Simulation summary

hexagonal Nb3CN2 (P-62m) by PBEsol → formation energy -1.03 eV per atom
rhombohedral La2SrP(11-20) surface (R3m), 4.1 Å thick film by r²SCAN+rVV10+SOC → work function 2.48 eV
orthorhombic Hg2BeTe3 (Cmc2_1) by PBEsol → volume 29.5 Å³ per atom
Zr2Al (Cmcm) by HSE06 → calculated band gap 0.00 eV [lab value: Zr2Al (phase not stated): band gap 0 eV (metallic, no gap)]
L12 Ni3Si(311) surface, 4.2 Å thick film by r2SCAN → density of states within about 0.2 eV of the Fermi level 0.901 states/eV per atom
rhombohedral Zn2Cd3MgO6 (R3), neutral O vacancy (site 4 of 4), supercell size: 24 atoms, reference: pure elements by HSE06 (remark: doubtful: it includes the strain energy of another functional's geometry) → formation energy 2.58 eV
tetragonal Zn2Rh2Ba (I4/mmm) by PET-OMat-S (machine-learned potential) (remark: doubtful: the cell is unstable against strain in DFT) → shear modulus (Hill average) 12.43 GPa, Young's modulus (Hill average) 33.87 GPa, elastic constant C11 93.92 GPa, elastic constant C12 19.55 GPa, elastic constant C13 20.40 GPa, elastic constant C33 65.95 GPa
ZrTi4N2 (R-3m), neutral Ti vacancy (site 1 of 2), 28-atom cell by r2SCAN → mean outward shift of the defect site's first shell of neighbours 0.063 Å, largest shift of a host atom 0.104 Å
ilmenite-type NbLiO3 (R-3), Se atom occupying a Nb lattice site, site fraction 1/8 by r²SCAN+D3(BJ)-ATM (remark: doubtful: it includes the strain energy of another functional's geometry) → substitution energy 8.89 eV
orthorhombic W4VSi10 (Fmmm) by PBEsol → density of states within about 0.4 eV of the Fermi level 0.232 states/eV per atom
tetragonal MoNb5Ti2(100) surface (I4/mmm), 6.8 Å thick film by HSE06 → density of states within about 0.2 eV of the Fermi level 0.847 states/eV per atom
Ba4ScBi3O12 (Im-3m), neutral Ba vacancy, 40-atom cell, from the pure elements by r2SCAN (remark: doubtful: the cell's symmetry or starting geometry may have kept it from a lower structure) → formation energy 6.58 eV
monoclinic SnPt2SrAs(100) surface (P2_1/m), 9.1 Å thick film by r2SCAN → work function 3.98 eV
tetragonal In2CuPSe2(100) surface (I-4m2), 4.1 Å thick film by HSE06 → calculated smallest direct gap 1.425 eV
rock-salt ZrC (Fm-3m) by LDA → density of states within about 0.4 eV of the Fermi level 0.164 states/eV per atom
Cd2SnPbP3Sb (P1) by revTPSS (remark: doubtful: it includes the strain energy of another functional's geometry) → formation energy 0.10 eV per atom
CaAuZn3 (Cmcm) by r²SCAN+D3(BJ)-ATM+SOC → density of states within about 0.2 eV of the Fermi level 0.401 states/eV per atom
orthorhombic AlPdY(001) surface, 11.5 Å thick film by HSE06 (remark: doubtful: it includes the strain energy of another functional's geometry) → surface energy 1.54 J/m²
rhombohedral NbTi7N8 (R-3m) by SOGGA → density of states within about 0.4 eV of the Fermi level 0.419 states/eV per atom
Nb2Ga3Al3 (P-4m2), neutral Ga-on-Nb antisite, 32-atom cell, from the pure elements by r2SCAN → formation energy 3.57 eV
orthorhombic CoCr(001) surface (Pmma), 4.3 Å thick film by r²SCAN-L (remark: doubtful: it includes the strain energy of another functional's geometry) → surface energy 3.01 J/m²
monoclinic CoSrGe2O6(001) surface (C2/c), 10.5 Å thick film by PBEsol → net magnetic moment 0.30 μB per atom
monoclinic Ga2Al3N3As2 (C2) by PBE0 → calculated band gap 2.69 eV
Ir2YP2, (100) thin film, about 8 Å thick, orientation given in the ordered crystal's axes, with rhodium in place of the outermost iridium by N12 → density of states within about 0.2 eV of the Fermi level 0.494 states/eV per atom